Computed values

Zr3Al3C5 [P63/mmc, no. 194] by DFT (r2SCAN) → shear modulus μ 166 GPa, Young modulus 392 GPa [measured: shear modulus 157 GPa (ceramic), Young's modulus 374 GPa (ceramic)]
BiGeBO5 [P31, no. 144] by DFT (r2SCAN) → high-frequency dielectric constant ε∞ (r2SCAN) 4.35
Er3WN3 [P4/nmm, no. 129] by DFT (r2SCAN) → V/N 14.3 Å3/atom
Ta2Ru4SnGe(102) surface [I41/amd, no. 141] by DFT (r2SCAN) → electron work function 4.36 eV
KZnSiO2(BO3) [P65, no. 170], ISPIN = 1 by DFT (r2SCAN) → V/N 18.2 Å3/atom
HfTi3O8 [P-1], (001) surface by r²SCAN+rVV10 → E_surf 0.88 J m-2
CdAlSbTe [Pmn21] by r²SCAN+rVV10 → V/N 31.6 Å3/atom
Pd6AsS(001) surface [P21/c, no. 14] by DFT (r2SCAN) → r2SCAN molecular adsorption energy of H2 -0.39 eV
Ge3SbAs2 [C2/m, no. 12] by r²SCAN+rVV10 → crystallographic density Dx 5.39 g/cm3, ΔE vs. competing phases 37 meV/atom, cohesive energy per atom 3.52 eV per atom
Na3TlLa4Se8 [R-3m, no. 166] by DFT (r2SCAN) → V/N 29.9 Å3/atom
Ti6MnCu4Cd2 [I4/mmm] by DFT (r2SCAN) → V/N 15.2 Å3/atom
geikielite (MgTiO3) [R-3, no. 148], (01-12)-oriented surface by DFT (r2SCAN) → E_surf 1.34 J m-2